Calculated properties

Ti8Pd [I4/mmm, No. 139] by EAM (force field) (remark: doubtful: it relaxed to a cell whose proportions differ from the given one's by over 8%; without LO-TO splitting) → highest zone-center phonon 257 cm-1
HfPdZnSi2 [I-4m2] by PET-OMat-S (machine-learned potential) (remark: without LO-TO splitting) → highest zone-center phonon 533 cm-1
Ti2SnC [R3m, No. 160], with the lattice vectors of Ti2GaC by DFT-HSE06 → computed band gap 0.00 eV
Si3Ge2Sn [I-4m2, No. 119], 1 GPa by PET-MAD-S 1.6 (machine-learned potential) → mean lattice thermal conductivity at 300 K 26.31 W/(m K), lattice thermal conductivity across the c axis at 300 K 31.21 W/(m K), mean lattice thermal conductivity at 300 K with a single isotope of each element 29.07 W/(m K)